{"compound": "amorphous SiO2 with 4.1 OH groups/nm²", "system": "C atom (in C4H10AlO; bonded to 3 H and Al) of the adsorbed product of the step O-H* + AlMe2(OiPr) → O-AlMe(OiPr)* + CH4, adsorbed at an areal density of 0.69/nm²", "method": "HSE06 ΔSCF on r²SCAN+rVV10 geometries", "remark": "not checked against measurements; one small patch, and a learned potential made the glass; the surface is metastable, as it has a lower form; the product may have lower forms", "C 1s core-level shift (CLS) referenced to C coordinated by 3 H and Al in the free Al(CH3)2(OiPr) molecule [eV]": -0.46}